First-principles data

Formula	Case	Theory	Remark	Result
bare Mo(110)	reaction SiH2(NEt2)2 → C8H21N2Si* + H* (by C-H scission; SiH2(NEt2)2 = bis(diethylamino)silane), 1.12 nm² cell, gas at 10 Pa	transition-state theory on r²SCAN+rVV10	this method missed its lab check on sticking probabilities; crowded by its periodic images; with estimated vibrations	log10 of the net rate per site in s⁻¹, ignoring competing reactions (150 °C) 4.3; log10 of the net rate per site in s⁻¹, ignoring competing reactions (250 °C) 4.2; log10 of the net rate per site in s⁻¹, ignoring competing reactions (350 °C) 4.2; log10 of the net rate per site in s⁻¹, ignoring competing reactions (450 °C) 4.2
clean TiN(100) surface	reaction [C4H9S]* + MoOF4 → F* + [C4H9S]MoOF3* at a full inhibitor layer of butanethiol (bound by BuSH → C4H9S* + ½ H2; 5.6 per nm²), lateral cell area 1.78 nm², under 10 Pa of gas	transition-state theory on rev-vdW-DF2//r²SCAN+rVV10	not checked against measurements; from a constrained structure, not a true saddle; in the adsorbed product the ligand only bridges to the surface; its electronic state is in doubt; other bonds change too; the adsorbed precursor is ionized, so this holds only at about one per cell; the product can fall back, so it assumes a further step that takes 1 s; the reference layer relaxed to a lower form; the top may be a constrained point on the way into the layer; with estimated vibrations	log10 of the net rate per site in s⁻¹, ignoring competing reactions (250 °C) -10.2; log10 of the net rate per site in s⁻¹, ignoring competing reactions (400 °C) -10.6; log10 of the net rate per site in s⁻¹, ignoring competing reactions (550 °C) -11.2
native copper oxide modeled as Cu₂O(100) with 5.6 bridging OH nm⁻²	reaction C4H9S* + H2 → BuSH + H* at a full inhibitor layer of butanethiol (bound by BuSH + OH* → C4H9S* + H2O; 5.6 per nm²), lateral cell area 1.43 nm², under 10 Pa of gas	transition-state theory on r²SCAN+rVV10	this method missed its lab check on layers' densities and losses; a higher saddle may lie on the way	log10 of the net rate per site in s⁻¹, ignoring competing reactions (150 °C) -16.7; log10 of the net rate per site in s⁻¹, ignoring competing reactions (250 °C) -12.9; log10 of the net rate per site in s⁻¹, ignoring competing reactions (350 °C) -10.3; log10 of the net rate per site in s⁻¹, ignoring competing reactions (450 °C) -8.4
amorphous Si3N4 with 4.3 NH2 and 4.3 NH per nm²	reaction [C8H17O3P]H* + MoCl5 → [C8H17O3P]MoCl4* + HCl at a full inhibitor layer of octylphosphonic acid (bound by OctPO3H2 + NH2* → PC8H18O3* + NH3; 4.3 per nm²), less one molecule per cell,, 1.16 nm² cell, gas at 10 Pa	transition-state theory on HSE06-D3(BJ)//r²SCAN+rVV10	not checked against measurements; a chelated product may be lower; an unconfirmed saddle; its edge-sharing tetrahedra may be unusually reactive; one patch of a glass that a learned potential made; the reference layer relaxed to a lower form; the separated products may be too high; the slab has a lower form; with estimated vibrations	log10 of the net rate per site in s⁻¹, ignoring competing reactions (250 °C) -6.0; log10 of the net rate per site in s⁻¹, ignoring competing reactions (400 °C) -4.9; log10 of the net rate per site in s⁻¹, ignoring competing reactions (550 °C) -4.1